Computed values

r²SCAN gives tetragonal Ag$_{2}$CaSiTe$_{4}$ [I-42m, #121] a reciprocal of the direction-averaged inverse hole effective mass of 0.446 m₀.

r²SCAN predicts that monoclinic Sr$_{2}$SnS$_{4}$ [P2$_{1}$/m, #11] has a reciprocal of the direction-averaged inverse hole effective mass of 0.698 m₀.